Formula & Symmetry & Case & Functional & Remark & Energy of substitution [eV] \\
\hline
Bi2Te3-type indium sesquitelluride & R-3m, #166 & Re_In, 1 of 14 replaced & r2SCAN+rVV10 & - & 1.80 \\
La2PoH4 & R-3m & Bi substituting for Po, 1 in 4 & hybrid DFT (HSE06) & - & 1.94 \\
hexagonal GaO3Y & P63cm, #185 & Hf_Y (site 1 of 2), 1 of 6 replaced & DFT (r2SCAN) & - & 1.46 \\
Fe7Co & Pmmm & Au substituting for Co, 1 in 4 & DFT (r2SCAN) & doubtful: it includes the strain energy of another functional's geometry & 0.66 \\
Hf2TaNb3N6 & P3m1 & Ti substituting for Hf (site 1 of 2), 1 in 8 & hybrid DFT (HSE06) & - & -0.26 \\
GeS4SeSn4 & Cm, #8 & Al_Sn (site 1 of 4), 1 of 12 replaced & rMS-RPBEl & doubtful: it includes the strain energy of another functional's geometry & -0.22 \\
AgBi2O6Pt & R3, #146 & P_O (4-fold site), 1 of 18 replaced & hybrid DFT (HSE06) & doubtful: it includes the strain energy of another functional's geometry & 1.78 \\
Ga4NP2As & Cm & Si substituting for P (site 2 of 4), 1 in 12 & DFT (LDA) & doubtful: it includes the strain energy of another functional's geometry & 1.59 \\
ZnSnSb2 & I-42d & Cd substituting for Sn, 1 in 8 & MS0 & doubtful: it includes the strain energy of another functional's geometry & 0.46 \\
CoPO4 & Pnma & Mg substituting for Co, 1 in 8 & BEEF-vdW & not the ground state; doubtful: it includes the strain energy of another functional's geometry & -3.90 \\
AlAuSc & P-62c, #190 & Ag_Au (next to 6 Al and 3 Sc), 1 of 12 replaced & hybrid DFT (HSE06) & doubtful & 1.03 \\
In4PdSr & P21/m, #11 & La_Sr, 1 of 4 replaced & DFT-PBEsol & - & -0.51 \\
chalcopyrite cadmium silicon diarsenide & - & Pd_Cd, 1 of 10 replaced & MS0 & doubtful: it includes the strain energy of another functional's geometry & 0.56 \\
GeNiPd & P31m, #157 & Ga_Ge (next to 6 Ni and 3 Pd), 1 of 9 replaced & DFT (LDA) & doubtful: it includes the strain energy of another functional's geometry & 0.23 \\
CuRh2Si & Fm-3m, #225 & Ni_Cu, 1 of 8 replaced & PET-OMat-S (machine-learned potential) & - & 0.27 \\
Ag4AlMg3 & R-3m, #166 & Cd_Al, 1 of 4 replaced & DFT-PBEsol & - & 0.09 \\
MnC4N6 (Mn(dca)2) & P42/mnm, #136 & O_N (next to 1 C), 1 of 24 replaced & DFT (r2SCAN) & not the ground state; doubtful: the cell isn't fully relaxed & -1.01 \\
CuMg3RhY3Zn & P3, #143 & La_Y, 1 of 9 replaced & DFT (r2SCAN) & - & 0.17 \\
ordered In0.2Ga0.8Sb & I-4, #82 & Si_Ga, 1 of 12 replaced & DFT-PBEsol & doubtful & 1.16 \\
AgC4N3 (silver(I) tricyanomethanide) & Cm, #8 & Se_C (site 3 of 3), 1 of 16 replaced & DFT (LDA) & doubtful: it includes the strain energy of another functional's geometry & 1.71 \\
Ge2NbV2Zr & P4mm, #99 & Hf_Nb, 1 of 4 replaced & DFT-PBEsol & - & -0.53 \\
Pd3Pt5 & R-3m, #166 & Au_Pd, 1 of 12 replaced & DFT (r2SCAN) & - & 0.20 \\
Ge2S3Sb4Te5 & Cm, #8 & Br_S (site 1 of 3), 1 of 9 replaced & optPBE-vdW & doubtful: it includes the strain energy of another functional's geometry & 0.11 \\
Au2CaPd3 & P6/mmm, #191 & Cd_Ca, 1 of 6 replaced & PET-OMAD-S (machine-learned potential) & - & 2.39 \\